Calculations on the Nb-W compound NbW (No. 65) (+0.75% axial strain in the [010] direction) with DFT (r2SCAN) yield a density of states N(E) averaged over approximately E<sub>F</sub> ± 0.2 eV of 0.644 states/eV per atom, a Fermi-surface average of v<sub>F</sub> of 7.284 10⁵ m/s, an energy relative to the unstrained structure of 0.363 meV/atom and a σ (uniaxial, tension positive) of 0.861 GPa.
With r2SCAN+rVV10, we obtain for the rhenium lithium chloride ReLi<sub>2</sub>Cl<sub>6</sub> (No. 148) (remark: not the ground state) a direction-averaged hole mass m<sub>h</sub> (harmonic mean) of 2.017 m₀ and a highest spin magnetic moment among all atomic sites of 1.820 Bohr magnetons.
Calculations on W<sub>4</sub>CS (No. 119) with DFT-PBE yield a density of states N(E) averaged over approximately E<sub>F</sub> ± 0.2 eV of 0.611 states/eV per atom.
Calculations on Ba<sub>2</sub>PCl (No. 166) (+1.5% axial strain in the [1-100] direction) with PET-OMat-S (machine-learned potential) yield a lowest optical phonon frequency at Γ (imaginary shown as negative) of 67.66 cm⁻¹.
With PET-OMat-S (machine-learned potential), we obtain for ordered NaTa<sub>0.5</sub>Nb<sub>0.5</sub>O<sub>3</sub> (No. 123) (+1.2% axial strain in the [110] direction) an energy relative to the unstrained structure of 1.274 meV/atom and a σ (uniaxial, tension positive) of 2.657 GPa.
Experiment gives BaF2 (Fm-3m) an electronic permittivity of 2.18 and a refractive index of 1.474 (CaF2 structure, at 589 nm). Calculations on cubic BaF2 (Fm-3m) with PBE+D3 yield a lowest optical phonon frequency at Γ (imaginary shown as negative) of 176.4 cm⁻¹, a relative permittivity ε<sub>r</sub> (electronic contribution, averaged over directions) of 2.331, a directionally averaged long-wavelength refractive index of 1.527 and an optical birefringence (extraordinary minus ordinary) of 0.000.
With LAK, we obtain for Bi2RuAlO6 (R-3) a density of states N(E) averaged over approximately E<sub>F</sub> ± 0.2 eV of 0.408 states/eV per atom, a spin polarization near E<sub>F</sub> of -99.99 % and a highest spin magnetic moment among all atomic sites of 0.760 Bohr magnetons.
Calculations on the Pd-Pt-Ni compound PdPt<sub>2</sub>Ni<sub>9</sub> (No. 65) with DFT-PBEsol yield a density of states N(E) averaged over approximately E<sub>F</sub> ± 0.4 eV of 1.500 states/eV per atom, a spin polarization near E<sub>F</sub> of -63.22 % and a highest spin magnetic moment among all atomic sites of 0.792 Bohr magnetons.
Calculations on ordered Mg<sub>0.5</sub>Cd<sub>0.5</sub> (No. 156) (ε<sub>biax</sub> = +3% in the (0001) plane) with DFT-PBE (remark: doubtful) yield an energy relative to the unstrained structure of 7.127 meV/atom.
Calculations on the potassium palladium iron fluoride KPdFeF<sub>5</sub> (No. 74) with DFT (r2SCAN) yield a magnetic moment per atom of 0.00 μ_B/atom.
With r2SCAN+rVV10, we obtain for Ga2B2N3As (Pmm2) (at 1 GPa) an average volume per atom of 13.7 A^3/atom.
When ZrS2 (hexagonal, P-3m1) is measured, the density is 3.87 g/cm³. Calculations on the zirconium sulfide ZrS<sub>2</sub> (No. 225) with PBE+D3(BJ) yield an a of 6.198 angstrom, a ρ<sub>calc</sub> of 4.335 g/cm³, an average nearest-neighbour interatomic distance of 2.684 angstrom and a minimum Zr–neighbor distance d<sub>min</sub> of 2.684 angstrom.